Calculated properties

HSE run on alpha-quartz SiO2, boron at the silicon position, charge +1, spin 1, about C2 symmetry, nucleus: O with 1 B at 1.41 Å and 1 Si at 1.66 Å, 2.2 Å from the atom with the most spin, mean of 2 alike (remark: a lower, rearranged state exists; HSE06, which gave the structure, may spread the hole too far) finished: isotropic ¹⁷O hyperfine coupling a = -26.4 MHz, axial ¹⁷O hyperfine coupling b (A∥ = a + 2b) = -26.7 MHz, quadrupole coupling eQVzz/h of ¹⁷O = 6.30 MHz, field-gradient asymmetry η = 0.67, net spin on the atom (in its Voronoi cell) = 0.341 electrons, net s spin on the atom (in its PAW sphere) = 0.009 electrons
optB88-vdW//r²SCAN+rVV10 run on amorphous InGaZnO4 with 6.9×10¹⁴ OH/cm², (dimethylamino)trimethylsilane adsorbed, cell footprint 1.16 nm² (remark: not checked against measurements; one patch of a glass that a learned potential made; the slab has a lower form) finished: molecular adsorption energy (negative if bound) = -1.16 eV
HSE06+rVV10 on r²SCAN+rVV10 geometries run on one Ru atom on free-standing monolayer InSe with one Se vacancy in the upper face (remark: the same calculation in r2SCAN+rVV10 missed its lab check) finished: binding energy (at its deepest site, against the free atom, positive if bound) = 6.00 eV, energy relative to the free atom (at the transition state for passing through) = -1.96 eV, energy relative to an adatom on the pristine sheet (at its deepest site) = -4.69 eV, energy relative to an adatom on the pristine sheet (at the transition state for passing through) = -0.65 eV
r²SCAN run on Ga2O3 with an amorphous structure, O vacancy (charge +1; the missing O was bonded to 3 Ga; nearest metals Ga at 1.7 Å, Ga at 2.0 Å, Ga at 2.3 Å, Ga at 3.1 Å and Ga at 3.6 Å) (remark: not checked against measurements; a learned potential made the glass; this form is never the stable one in HSE06) finished: standard deviation of the whole ESR pattern from In, Ga and H hyperfine splittings = 78.4 mT, standard deviation of the whole ESR pattern from In, Ga and H hyperfine splittings (without the nucleus that adds most) = 12.2 mT, participation ratio of the spin (as a share of a cell of about 180 atoms) = 0.034
LAK on r²SCAN geometries run on amorphous In-Ga-Zn oxide (In:Ga:Zn = 5:1:6), Zn atom (with a share of the trapped electrons; neighbours O at 1.92, 2.03 and 2.11 Å; nearest metal In at 2.56 Å; 1.76 Å from the defect) at an O vacancy holding one H (charge -1; as H on metal; the missing O was bonded to 2 In and 2 Zn; nearest metals Zn at 1.8 Å, In at 2.0 Å, Zn at 2.3 Å, In at 2.7 Å and In at 3.7 Å) (remark: such values missed their lab check; a learned potential made the glass; it may ionize in a larger cell; metals trap two of the electrons, and in HSE06 such forms are almost never as stable as charge +1) finished: quadrupole coupling C_Q of ⁶⁷Zn = -19.6 MHz, field-gradient asymmetry η = 0.68
HISS run on interstitial H near the interface of Si3N4 on the polar faces of GaN, 0.2 Å into the amorphous Si3N4 from interface 2, the N face, (000-1), of GaN against Si3N4, bonded to 1 N at charge +1, bonded to 1 N at charge -1 (remark: one site in one model; the H stays a proton, with its electrons on the stack's own atoms; its depth differs with its charge; the same calculation in HSE06 missed its lab check) finished: transition level above valence band of GaN (+1/-1) = 3.14 eV
r²SCAN+rVV10 run on capacitor at V = 0 (film: wurtzite GaN (0001), both electrodes: IrO2 (101) with O termination), 8 cation planes thick, rutile IrO2 strained to fit the film, single domain, at the interface that the polarization points away from (remark: not checked against measurements; the electrode is strained by up to 5.6%; an interface reacted) finished: areal density of contacts from the film's N to the electrode's O = 1.4 per nm², shortest length of contacts from the film's N to the electrode's O = 1.45 Å, mean length of contacts from the film's N to the electrode's O = 1.45 Å, areal density of contacts from the film's N to the electrode's Ir = 8.6 per nm², shortest length of contacts from the film's N to the electrode's Ir = 1.90 Å, mean length of contacts from the film's N to the electrode's Ir = 2.09 Å
ωB97M-V//r²SCAN+rVV10 with a CCSD(T) cluster correction run on Ge(100)-(2×1), with one H on each dimer atom, reaction Ge-H* + SiH4 → Ge-SiH3* + H2, 1.28 nm² cell (remark: not checked against measurements; other bonds change too) finished: reaction energy (from the separated reactants to the adsorbed products) = -0.32 eV, reaction energy (from the separated reactants to the separated products) = -0.28 eV, desorption energy of the gaseous product = 0.04 eV
RPBE//rev-vdW-DF2 run on reaction Ni(tmeda)Cl2* + SiH3* → Ni(tmeda)Cl* + SiH3Cl* on Ni/Si-terminated NiSi(111), tmeda: tetramethylethylenediamine (remark: this method puts whole depositions too far uphill) finished: reaction energy (each species adsorbed separately) = -0.53 eV
optB88-vdW//rev-vdW-DF2 run on elementary step CH3C(CH)O* → CH3CCH* + O* at the Al/Co-terminated (110) surface of CoAl (remark: not checked against measurements) finished: reaction energy (each species adsorbed separately) = -1.11 eV
B2GP-PLYP-D3(BJ)//ωB97X-D3(BJ) run on the gas-phase dissociative electron attachment e⁻ + RuCl4 → RuCl3 + Cl⁻ (remark: not checked against measurements; a ground state's spin is unsure) finished: thermochemical threshold energy at 0 K = -0.89 eV
r²SCAN run on amorphous indium zinc oxide with an atomic In:Zn ratio of 1:2, In atom (neighbours O at 2.10, 2.13, 2.17, 2.17, 2.48 and 2.50 Å; nearest metal Zn at 3.10 Å; 4.75 Å from the defect) at an O vacancy (charge +1; the missing O was bonded to 2 In and 1 Zn; nearest metals Zn at 1.7 Å, In at 2.1 Å, In at 2.1 Å, Zn at 2.9 Å and Zn at 3.2 Å) (remark: not checked against measurements; a learned potential made the glass; this method's Ga and In couplings were 30 to 70% too small in two measured radicals; the isotropic part lacks core polarization; this form is never the stable one in HSE06) finished: isotropic ¹¹⁵In hyperfine coupling = 84.5 MHz, principal ¹¹⁵In hyperfine value (smallest in size) = 82.3 MHz, principal ¹¹⁵In hyperfine value (middle in size) = 82.8 MHz, principal ¹¹⁵In hyperfine value (largest in size) = 88.5 MHz
r²SCAN run on 4H-SiC (P63mc), selenium at the carbon position, lowest-energy structure taken separately for each charge (remark: not checked against measurements) finished: lowest principal value of the elastic dipole (positive if it expands the crystal) (charge +2, Fermi level at the valence band top) = 12.8 eV, middle principal value of the elastic dipole (positive if it expands the crystal) (charge +2, Fermi level at the valence band top) = 22.3 eV, highest principal value of the elastic dipole (positive if it expands the crystal) (charge +2, Fermi level at the valence band top) = 22.3 eV
scalar-relativistic PBE0 run on pair of neutral Sn and W atoms in vacuum, lowest state identified, spin-unrestricted SCF (remark: unlike r2SCAN's) finished: net number of unpaired spins (1.2 Å apart) = 0.00, net number of unpaired spins (1.6 Å apart) = 2
r²SCAN+rVV10 run on antipolar o-ZrO2 (100) film (Pbca, freestanding, 6 cation layers thick), indexed with a = 10.1 Å, b = 5.3 Å, c = 5.1 Å, (2×1) surface cell, unpassivated (remark: this method missed its lab check) finished: change from the bulk in the spacing between cation layers 1 and 2 (counted from the surface, mean of both faces) = 2.9 %, change from the bulk in the spacing between cation layers 2 and 3 (counted from the surface, mean of both faces) = 0.0 %, change from the bulk in the spacing between cation layers 3 and 4 (counted from the surface, mean of both faces) = 0.2 %
r²SCAN+rVV10 run on clean (110) surface of molybdenum, reaction Mo(PhEt)2 → C16H19Mo* + H* (by C-H scission; Mo(PhEt)2 = bis(ethylbenzene)molybdenum) at a full inhibitor layer of butylphosphonic acid (bound by BuPO3H2 → PC4H10O3* + ½ H2; 5.9 per nm²), less one molecule per cell,, cell footprint 1.54 nm² (remark: not checked against measurements; a structure isn't fully relaxed; from a constrained structure, not a true saddle; the reference layer relaxed to a lower form) finished: transition-state energy (relative to the separated reactants) = 4.39 eV, activation barrier (from the adsorbed state) = 4.96 eV, shift of the transition-state energy by the inhibitor (inhibited less uninhibited surface, each at its best site) = 7.92 eV
r²SCAN+rVV10 run on KTaO3 crystallized in a perovskite lattice, Amm2 phase, (001) film biaxially strained by +1%, pseudocubic setting with a ≤ b (remark: this method missed its lab check; the cell is polar, so this may be a frozen ferroelectric's response; r2SCAN+rVV10 missed a lab check of how strain shifts anatase's soft mode; the soft mode is very sensitive to the pseudopotentials) finished: soft-mode frequency along a = 108 cm-1, soft-mode frequency along b = 108 cm-1, soft-mode frequency along c = 139 cm-1, soft-mode share of the ionic permittivity along a = 0.54, soft-mode share of the ionic permittivity along b = 0.56, soft-mode share of the ionic permittivity along c = 0.79
ωB97M-V//r²SCAN+rVV10 run on amorphous Ta2O5 with 4.7 OH per nm², reaction O-H* + Ru(EtCp)2 → O-Ru(EtCp)* + EtCpH (Ru(EtCp)2 = bis(ethylcyclopentadienyl)ruthenium) at a full inhibitor layer of aniline (bound by aniline + OH* → C6H6N* + H2O; 3.9 per nm²), less one molecule per cell,, 1.27 nm² cell (remark: not checked against measurements; one patch of a glass that a learned potential made; the slab has a lower form) finished: reaction energy (from the separated reactants to the adsorbed products) = 0.37 eV, reaction energy (from the separated reactants to the separated products) = 2.27 eV
rev-vdW-DF2 run on niobium incorporated at one Si lattice site 4.6 Å beneath the NiSi2(111) surface (Si-terminated) (remark: this method missed its lab check on pure metals) finished: substitution energy (Nb taken from solid Nb, Si returned to solid Si) = 0.64 eV
HISS run on O interstitial in an amorphous In-Ga mixed oxide (In:Ga = 3:1 by moles of metal), site that forms a peroxide in charge state 0, with O–In bond lengths of 2.09 and 2.23 Å for one O and 2.20 and 2.22 Å for the other, E_F at the CBM, referenced to ½O2 (remark: a learned potential made the glass; not checked against measurements, and a related check on crystals missed; one site in one model) finished: formation energy (charge 0) = 0.81 eV, formation energy (charge -2) = -1.08 eV
B3LYP-D4/C-PCM run on first transition state in InSb hydrolysis in liquid water, modeled as In-Sb bond breaking in the InCl2(H2O)-SbH2 cluster, 3 further explicit waters, in pure water, hydrolysis; at this point: H transfer finished: In-Sb distance (bond to the leaving group) = 2.770 Å, magnitude of the imaginary frequency = 520 cm-1
r²SCAN+rVV10 run on clean Si(001) 2×1, reaction SbH3(g) → SbH2* + H* (dissociative adsorption; SbH2 goes to the Si atom and H to the Ge atom) at the two atoms of one dimer (bare Si and bare Ge), cell cross-section 2.36 nm² parallel to the surface finished: Sb-Si distance at the transition state (a bond that the reaction forms) = 2.59 Å, H-Ge distance at the transition state (a bond that the reaction forms) = 2.14 Å, Sb-H distance at the transition state (a bond that the reaction breaks) = 1.84 Å, lower bound on the transition state's imaginary frequency = 768 cm-1
PBE0-D3(BJ)//ωB97X-D3(BJ) run on dissociative electron capture by gaseous HfFCl3 to give HfFCl2⁻ and atomic chlorine (remark: not checked against measurements) finished: thermochemical threshold energy at 0 K = 3.99 eV
B3LYP-D4/C-PCM run on the second intermediate in the aqueous cleavage of the Si-Si bond of SiF-Si at a corner of a ten-atom cage cut from silicon and capped with H, as on a (111) face (a cluster model of silicon) by OH⁻, 3 further explicit waters, etchant at 1 mol/L, associative path; at this point: with the bond broken and a new group on the center finished: Si-Si distance (bond to the leaving group) = 3.897 Å, Si-O distance (new bond) = 1.649 Å, angle between the new bond and the bond to the leaving group = 78 degrees